nitrogen vacancy (V_N) in the vicinity of the Si2N2O/Si(001) interface, a-Si2N2O side, 0.7 Å from interface 2, site with 3 Si nearest neighbors; hybrid DFT (HSE06) (remark: one site in one model; a metastable level; the defect moves or rebonds away from this site; this method missed its lab check); transition level above valence band of Si (0/-1) 1.00 eV; transition level below conduction band of Si (0/-1) 0.12 eV; transition level above valence band of amorphous Si2N2O (0/-1) 2.76 eV; transition level below conduction band of amorphous Si2N2O (0/-1) 2.25 eV
β-ZrF4(100) slab with one ZrF4 unit added, reaction Zr(hfac)3* + F* + Hhfac(g) → Zr(hfac)4* + HF(g) at the added Zr atom (originally bonded to 6 F), 1.54 nm² supercell; r2SCAN+rVV10 (remark: not checked against measurements; a state may be metastable; crowded by its periodic images); reaction energy of the ligand's uptake 0.43 eV
NiCl2 surface with (10-14) orientation, reaction Ni(PMe3)* + PMe3(g) → Ni(PMe3)2* at a top Ni atom (originally bonded to 5 Cl), 1.44 nm² supercell; RPBE//r2SCAN+rVV10 (remark: not checked against measurements; another spin state is close in energy; its electronic state is in doubt); reaction energy of the ligand's uptake 0.19 eV
Zn adatom on W(110); rev-vdW-DF2; shortest bond from adsorbate Zn to surface W 2.62 Å
hafnium oxide HfO2 (Pca21, No. 29), V(O)-Mg(Hf) complex, lowest-energy configuration for each charge state; DFT (r2SCAN) (remark: not checked against measurements); lowest principal value of the elastic dipole (positive if it expands the crystal) (charge 0) -6.0 eV; middle principal value of the elastic dipole (positive if it expands the crystal) (charge 0) 2.0 eV; highest principal value of the elastic dipole (positive if it expands the crystal) (charge 0) 4.8 eV
gaseous SiCl3(NHMe), name: trichloro(methylamino)silane; PBE0-D3(BJ)//ωB97X-D3(BJ) (remark: not checked against measurements); vertical ionization energy 9.61 eV; adiabatic ionization energy 9.01 eV; adiabatic electron affinity 0.40 eV; anion vertical detachment energy 2.55 eV
two-atom system of uncharged Br and Y in free space, lowest electronic state found, relative to the separated-atom limit; scalar-relativistic Hartree-Fock (remark: not checked against measurements); interaction energy (1.3 Å apart) 60.14 eV; interaction energy (1.4 Å apart) 41.98 eV; interaction energy (1.5 Å apart) 28.14 eV; interaction energy (1.6 Å apart) 18.38 eV; interaction energy (1.8 Å apart) 6.529 eV; interaction energy (2 Å apart) 0.576 eV
2H-AlN, point defect Hg(Al), total magnetic moment 1 μB for q = 0 and 0 μB for q = -1; DFT (r2SCAN) (remark: such values missed their lab check); emission width at 0 K (electron capture at charge 0) 0.42 eV
(Mg, W) co-doped rutile TiO2 with 1 Mg and 1 W on Ti sites in 8 formula units, most stable of the configurations considered, sp. gr. P1, a ≤ b (ideal rutile axes), single domain at 0 K, cell fixed at its stress-free shape and volume; DFT-PBEsol (remark: the same calculation in r2SCAN+rVV10 missed its lab check; seems to include a switch that may be irreversible; the cell is polar, so this may be a frozen ferroelectric's response; undoped rutile TiO2 comes out much too soft); permittivity between fields of ±1 MV/cm (along b) 146; polarization induced by 1 MV/cm (along b, in the stiffer sense) 9.60 μC/cm²; energy density stored at 1 MV/cm (along b, in the stiffer sense) 4.91 J/cm³; polarization induced by 1 MV/cm (along b, in the softer sense) 16.08 μC/cm²; energy density stored at 1 MV/cm (along b, in the softer sense) 4.40 J/cm³
formation of H2O and Ge(OH)3(OSnH3) from H2O2 and Ge(OH)3(SnH3) in aqueous solution, 1 M undissociated species in pure water, implicit solvent only; ωB97M-V/SMD//B3LYP-D4 (remark: checked against only a few measurements); Gibbs energy of reaction at 25 °C -353.6 kJ/mol; electronic energy of reaction -367.5 kJ/mol
4H-SiC (P63mc, No. 186), point defect H(i), 4H phase, 1 × 10^20 cm^-3 of defects with charge -1, ignoring scattering by free carriers, mean over crystal directions; HSE06 (partly with r2SCAN force constants) + T-matrix and Boltzmann transport (remark: the same calculation in r2SCAN missed its lab check on dopants that give free carriers; the defect's scattering is probably a little low); lattice thermal conductivity at 300 K (with only the defect's force-constant change, as if it had no mass) 290 W/(m K)
Ir(111) slab with a p(2×2) array of O adatoms in threefold fcc positions (¼ monolayer), Cl atom (bonded to Ir of the surface) of reacted PCl3 (split into Cl2P (on Ir and O) and Cl (on Ir)), θ = 0.98 nm⁻²; r2SCAN on r2SCAN+rVV10 geometries (remark: other products may be lower); Bader charge of Cl (ground state) -0.40 e; Bader charge of Cl (with the core hole, counting its charge) 0.05 e; adsorbate's gain of Bader electrons with the core hole (which overstates the charge transfer) 0.62